Computed values

We ran r2SCAN on B1 C16 N1 Si18 (space group Pm, #6) and found that its crystallographic density D_x is 3.21 g/cc, its energy relative to competing phases is 46 meV per atom and its cohesive energy (E_coh) is 6.32 eV atom⁻¹.